Calculated properties

Within RPBE//r²SCAN+rVV10, the etch step (*Si)2(*SiH)SiH + HBr(g) → (*Si)2(*SiH)SiBr + H2(g) (HBr replacing H) on Si(100)-(2×1) passivated with one H per dimer atom (two per dimer) (1.18 nm² supercell) (remark: not checked against measurements) is found to have an E$_{ads}$ before reaction (negative = bound) of 0.14 eV, a reaction energy at infinite separation of both reactants and products of -0.70 eV, a reaction energy with products still adsorbed, relative to the separated reactants of -0.68 eV and a product desorption energy of -0.03 eV.
The etch step (*O)3Si(OH) + HF(g) → (*O)3SiF + H2O(g) (HF replacing OH) on amorphous SiO$_2$ surface with OSiMe3 and OH coverages of 2.1 and 2.1 nm⁻², respectively (scission of the 1.62 Å bond at the Si with starting Si-O bonds of 1.60, 1.61, 1.62 and 1.65 Å, in-plane cell area 1.45 nm²) was studied in HSE06-D3(BJ)//r²SCAN+rVV10 with a ωB97M-V cluster correction (remark: not checked against measurements; one patch of a glass that a learned potential made; one site of one small amorphous model), where its adsorption energy E$_{ads}$ before reaction (negative = exothermic) equals -0.46 eV, its energy of reaction for infinitely separated reactants and products equals -0.09 eV, its relative energy of the adsorbed product state (separated reactants = 0) equals -0.63 eV and its desorption energy of the gas-phase product equals 0.54 eV.